Computed values

Formula & Space group & System & Functional & Remark & Result \\
\hline
3C-SiC & F-43m & I on C's site, charge +1, no free-carrier scattering & HSE06 (partly with r²SCAN force constants) + T-matrix and Boltzmann transport & the same calculation in r2SCAN missed its lab check on dopants that give free carriers; the defect's scattering is probably a little low; may not be converged in the phonon mesh; from a small supercell, whose images affect the defect strongly & defect density required to reduce the lattice thermal conductivity by 10% at 300 K 2.1e+18 cm⁻³; defect density required to reduce the lattice thermal conductivity by 50% at 300 K 3.8e+19 cm⁻³ \\
amorphous ternary oxide containing indium and gallium in a mole ratio of 2 to 1 & - & O atom (neighbours Ga at 1.99 Å (which has 5 O), In at 2.15 Å (5 O), In at 2.19 Å (4 O), In at 2.19 Å (3 O); 2.84 Å from the defect) at an O vacancy holding one H (charge -1; as H on metal; the missing O was bonded to 4 In; nearest metals In at 2.0 Å, In at 2.2 Å, In at 2.4 Å, In at 2.6 Å and Ga at 3.4 Å) & r2SCAN meta-GGA & not checked against measurements; a learned potential made the glass; it may ionize in a larger cell; metals trap two of the electrons, and in HSE06 such forms are almost never as stable as charge +1; includes a lasting rearrangement of the glass; without the cell's charged background, about 0.2 eV higher per unit of positive charge; with the core hole its sign may differ & initial-state O 1s core-level shift (CLS) from the mean O binding energy in the defect-free film 0.43 eV; O 1s binding energy shift in the initial-state approximation, relative to the same atom without the defect 0.92 eV \\